Simulation summary

Crystal; Case; Functional; Remark; Result
Ru (0001), bare; "reaction [C2H3O2]* + HfCp2Me2 → Me* + [C2H3O2]Hf(C5H5)2Me* (HfCp2Me2 = bis(cyclopentadienyl)dimethylhafnium) at a full inhibitor layer of acetic acid (bound by AcOH → C2H3O2* + ½ H2; 7.6 per nm²), less one molecule per cell,, 1.57 nm² cell, gas at 10 Pa"; transition-state theory on rev-vdW-DF2//r²SCAN+rVV10; "not checked against measurements; a product has no bond to the surface, and might desorb; an unconfirmed saddle; with estimated vibrations"; "log10 of the net rate per site in s⁻¹, ignoring competing reactions (150 °C) -22.5; log10 of the net rate per site in s⁻¹, ignoring competing reactions (250 °C) -18.9; log10 of the net rate per site in s⁻¹, ignoring competing reactions (350 °C) -16.4"
clean TiN (100) facet; "reaction [C2H3O2]* + RuCpEt(CO)2 → [C2H3O2]Ru(C5H5)Et(CO)* + CO (RuCpEt(CO)2 = dicarbonyl(cyclopentadienyl)(ethyl)ruthenium) at a full inhibitor layer of acetic acid (bound by AcOH → C2H3O2* + ½ H2; 5.6 per nm²), 1.78 nm² cell, gas at 10 Pa"; transition-state theory on rev-vdW-DF2//r²SCAN+rVV10; "not checked against measurements; from a constrained structure, not a true saddle; the final products' energy is unknown; with estimated vibrations"; "log10 of the net rate per site in s⁻¹, ignoring competing reactions (150 °C) -61.1; log10 of the net rate per site in s⁻¹, ignoring competing reactions (250 °C) -49.8; log10 of the net rate per site in s⁻¹, ignoring competing reactions (350 °C) -42.1"
AlN(0001), with NH2 on three in four of the top Al atoms and NH3 on the rest, carrying the product of N-H* + Ru(cymene)(chd) → N-Ru(cymene)(chd·H)*; reaction Ru(cymene)(chd·H)* + H2 → RuH(cymene)* + chd·H2, 1.00 nm² cell, gas at 10 Pa; transition-state theory on HSE06-D3(BJ)//r²SCAN+rVV10; "not checked against measurements; a higher saddle may lie on the way; a lower path may exist; the polar slab has an unscreened field; the precursor's own reaction is doubtful; with estimated vibrations"; "log10 of the net rate per site in s⁻¹, ignoring competing reactions (150 °C) -6.7; log10 of the net rate per site in s⁻¹, ignoring competing reactions (250 °C) -4.4; log10 of the net rate per site in s⁻¹, ignoring competing reactions (350 °C) -2.9; log10 of the net rate per site in s⁻¹, ignoring competing reactions (450 °C) -1.8"
Cu (111), bare; "reaction Ru(chd)(CO)3 → Ru(chd)(CO)2* + CO* (Ru(chd)(CO)3 = tricarbonyl(1,3-cyclohexadiene)ruthenium) at a full inhibitor layer of 3-hexyne (bound by hexyne → C6H9* + ½ H2; 2.7 per nm²), less one molecule per cell,, 1.48 nm² cell, gas at 10 Pa"; transition-state theory on r²SCAN+rVV10; "not checked against measurements; the inhibitors move aside, over an unknown barrier; the product can fall back, so it assumes a further step that takes 1 s; with estimated vibrations"; "log10 of the net rate per site in s⁻¹, ignoring competing reactions (150 °C) 0.8; log10 of the net rate per site in s⁻¹, ignoring competing reactions (250 °C) -2.1; log10 of the net rate per site in s⁻¹, ignoring competing reactions (350 °C) -4.0"
OH-terminated amorphous HfO2 (6.7 OH nm⁻²); "reaction [CH3S]* + HfCl4 → Cl* + [CH3S]HfCl3 at a full inhibitor layer of methanethiol (bound by MeSH + OH* → CH3S* + H2O; 3.3 per nm²), less one molecule per cell,, 1.19 nm² cell, gas at 10 Pa"; transition-state theory on optB88-vdW//r²SCAN+rVV10; "not checked against measurements; from a constrained structure, not a true saddle; in the adsorbed product the ligand only bridges to the surface; one patch of a glass that a learned potential made; the true top may be higher; with estimated vibrations"; "log10 of the net rate per site in s⁻¹, ignoring competing reactions (150 °C) -0.7; log10 of the net rate per site in s⁻¹, ignoring competing reactions (250 °C) 3.0; log10 of the net rate per site in s⁻¹, ignoring competing reactions (350 °C) 3.9"
amorphous TiO2 surface with an OH density of 4.1 nm⁻² and chemisorbed O-Mo(PhEt)(PhEt·H)* formed when Mo(PhEt)2 reacts at O-H* with H transferred to one ethylbenzene ligand; reaction Mo(PhEt)(PhEt·H)* + H2 → MoH(PhEt)(PhEt·H)* + H* (with that H on an atom that held the fragment), 1.46 nm² cell, gas at 10 Pa; transition-state theory on r²SCAN+rVV10; "not checked against measurements; a by-product's leaving isn't counted; a lower path may exist; a product has no bond to the surface, and might desorb; one patch of a glass that a learned potential made; other bonds change too; the precursor's own reaction is doubtful; the product can fall back, so it assumes a further step that takes 1 s; with estimated vibrations"; "log10 of the net rate per site in s⁻¹, ignoring competing reactions (150 °C) -11.5; log10 of the net rate per site in s⁻¹, ignoring competing reactions (250 °C) -10.8; log10 of the net rate per site in s⁻¹, ignoring competing reactions (350 °C) -10.8; log10 of the net rate per site in s⁻¹, ignoring competing reactions (450 °C) -10.8"
methylated amorphous SiO2 with 2.8 Si-CH3/nm² and 1.4 OH/nm² (model of SiOCH); reaction O-H* + Si(NCO)4 → O-Si(NCO)3* + HNCO, 1.45 nm² cell, gas at 10 Pa; transition-state theory on HSE06-D3(BJ)//r²SCAN+rVV10; "r2SCAN+rVV10 missed its lab check on sticking probabilities; one patch of a glass that a learned potential made; the slab may have a lower form"; "log10 of the net rate per site in s⁻¹, ignoring competing reactions (150 °C) -8.1; log10 of the net rate per site in s⁻¹, ignoring competing reactions (250 °C) -7.1; log10 of the net rate per site in s⁻¹, ignoring competing reactions (350 °C) -6.4; log10 of the net rate per site in s⁻¹, ignoring competing reactions (450 °C) -5.9"
0.50 ML O/Mo(110) in the (2×1) phase (3-fold hollow sites); "reaction HfCl4 → HfCl3* + Cl* at a full inhibitor layer of (dimethylamino)trimethylsilane (bound by SiMe3(NMe2) → SiC3H9* + C2H6N*; 1.1 per nm²), 1.82 nm² cell, gas at 10 Pa"; transition-state theory on rev-vdW-DF2//r²SCAN+rVV10; "not checked against measurements; the product can fall back, so it assumes a further step that takes 1 s; with estimated vibrations"; "log10 of the net rate per site in s⁻¹, ignoring competing reactions (150 °C) -0.7; log10 of the net rate per site in s⁻¹, ignoring competing reactions (250 °C) -3.2; log10 of the net rate per site in s⁻¹, ignoring competing reactions (350 °C) -4.8"
amorphous MoO3 with 4.1 OH per nm² (a model of molybdenum's native oxide); "reaction O-H* + Ru(EtCp)2 → O-Ru(EtCp)* + EtCpH (Ru(EtCp)2 = bis(ethylcyclopentadienyl)ruthenium) at a full inhibitor layer of pyridine (bound by pyridine → C5H4N* + H*; 2.0 per nm²), 1.46 nm² cell, gas at 10 Pa"; transition-state theory on HSE06-D3(BJ)//r²SCAN+rVV10; "not checked against measurements; a higher saddle may lie on the way; a structure isn't fully relaxed; no saddle was found; one patch of a glass that a learned potential made; the products lie above the transition state; with estimated vibrations"; "log10 of the net rate per site in s⁻¹, ignoring competing reactions (150 °C) -15.3; log10 of the net rate per site in s⁻¹, ignoring competing reactions (250 °C) -12.3; log10 of the net rate per site in s⁻¹, ignoring competing reactions (350 °C) -10.4"
hydroxylated monoclinic ZrO2(-111), with 4.5 bridging OH per nm², carrying the product of Ru(C6H6)(chd) → Ru(C6H6)* + chd; reaction Ru(C6H6)* + H2 → Ru(H2)* + C6H6 (with the co-reactant's H-H bond parted), 1.33 nm² cell, gas at 10 Pa; transition-state theory on rev-vdW-DF2//r²SCAN+rVV10; "not checked against measurements; a lower path may exist; the adsorbed product is no minimum"; "log10 of the net rate per site in s⁻¹, ignoring competing reactions (150 °C) -11.3; log10 of the net rate per site in s⁻¹, ignoring competing reactions (250 °C) -7.9; log10 of the net rate per site in s⁻¹, ignoring competing reactions (350 °C) -5.7; log10 of the net rate per site in s⁻¹, ignoring competing reactions (450 °C) -4.1"
bare W(110); "reaction [C6H5N]H* + AlMe2(OiPr) → [C6H5N]AlMe(OiPr)* + CH4 (AlMe2(OiPr) = isopropoxodimethylaluminium) at a full inhibitor layer of aniline (bound by aniline → C6H6N* + ½ H2; 2.7 per nm²), 1.48 nm² cell, gas at 10 Pa"; transition-state theory on r²SCAN+rVV10; "not checked against measurements; with estimated vibrations"; "log10 of the net rate per site in s⁻¹, ignoring competing reactions (150 °C) -2.2; log10 of the net rate per site in s⁻¹, ignoring competing reactions (250 °C) -1.7; log10 of the net rate per site in s⁻¹, ignoring competing reactions (350 °C) -1.9"
amorphous Al2O3 with 7.2 OH per nm²; "reaction C4H7O2* + H2 → nPrCOOH + H* at a full inhibitor layer of butanoic acid (bound by nPrCOOH + OH* → C4H7O2* + H2O; 4.5 per nm²), 1.11 nm² cell, gas at 10 Pa"; transition-state theory on HSE06-D3(BJ)//r²SCAN+rVV10; "r2SCAN+rVV10 missed its lab check on layers' densities and losses; a higher saddle may lie on the way; one patch of a glass that a learned potential made; the loss may only thin the layer; the reference surface relaxed to a lower form; the slab has a lower form"; "log10 of the net rate per site in s⁻¹, ignoring competing reactions (150 °C) -18.8; log10 of the net rate per site in s⁻¹, ignoring competing reactions (250 °C) -14.7; log10 of the net rate per site in s⁻¹, ignoring competing reactions (350 °C) -11.9; log10 of the net rate per site in s⁻¹, ignoring competing reactions (450 °C) -9.8"
disordered RuO2 layer on Ru(0001), with 3.8 OH per nm² (a model of ruthenium's native oxide); "reaction Ta(NMe2)5 → C10H29N5Ta* + H* (by C-H scission; Ta(NMe2)5 = pentakis(dimethylamido)tantalum), 1.57 nm² cell, gas at 10 Pa"; transition-state theory on rev-vdW-DF2//r²SCAN+rVV10; "this method missed its lab check on sticking probabilities; its electronic state is in doubt; one patch of a glass that a learned potential made; other bonds change too; the product can fall back, so it assumes a further step that takes 1 s; with estimated vibrations"; "log10 of the net rate per site in s⁻¹, ignoring competing reactions (150 °C) -10.3; log10 of the net rate per site in s⁻¹, ignoring competing reactions (250 °C) -8.4; log10 of the net rate per site in s⁻¹, ignoring competing reactions (350 °C) -9.1; log10 of the net rate per site in s⁻¹, ignoring competing reactions (450 °C) -10.2"
Co (0001), bare; reaction Mo(cht)(CO)3 → Mo(cht)(CO)2* + CO* (Mo(cht)(CO)3 = tricarbonyl(cycloheptatriene)molybdenum), 0.84 nm² cell, gas at 10 Pa; transition-state theory on optB88-vdW//r²SCAN+rVV10; r2SCAN+rVV10 missed its lab check on sticking probabilities; "log10 of the net rate per site in s⁻¹, ignoring competing reactions (150 °C) 4.2; log10 of the net rate per site in s⁻¹, ignoring competing reactions (250 °C) 4.1; log10 of the net rate per site in s⁻¹, ignoring competing reactions (350 °C) 4.1; log10 of the net rate per site in s⁻¹, ignoring competing reactions (450 °C) 4.1"
Pt (111), bare; "reaction [C5H4N]* + Ru(tmm)(CO)3 → [C5H4N]Ru(tmm)(CO)2* + CO (Ru(tmm)(CO)3 = tricarbonyl(trimethylenemethane)ruthenium) at a full inhibitor layer of pyridine (bound by pyridine → C5H4N* + ½ H2; 4.2 per nm²), 1.67 nm² cell, gas at 10 Pa"; transition-state theory on r²SCAN+rVV10; "not checked against measurements; a structure isn't fully relaxed; from a constrained structure, not a true saddle; other bonds change too; the final products' energy is unknown; the top may be a constrained point on the way into the layer; with estimated vibrations"; "log10 of the net rate per site in s⁻¹, ignoring competing reactions (150 °C) -28.7; log10 of the net rate per site in s⁻¹, ignoring competing reactions (250 °C) -23.6; log10 of the net rate per site in s⁻¹, ignoring competing reactions (350 °C) -20.1"
Cu2O(100) with 5.6 bridging OH per 100 Å² (model for the native oxide on copper); "reaction O-H* + HfCl4 → O-HfCl3* + HCl at a full inhibitor layer of 3-hexyne (bound by hexyne + H* → C6H11*; 2.8 per nm²), 1.43 nm² cell, gas at 10 Pa"; transition-state theory on rev-vdW-DF2//r²SCAN+rVV10; "not checked against measurements; a higher saddle may lie on the way; an unconfirmed saddle; the rate leaves out the wait in a deeper state, so may be far too fast; with estimated vibrations"; "log10 of the net rate per site in s⁻¹, ignoring competing reactions (150 °C) 0.3; log10 of the net rate per site in s⁻¹, ignoring competing reactions (350 °C) -0.2"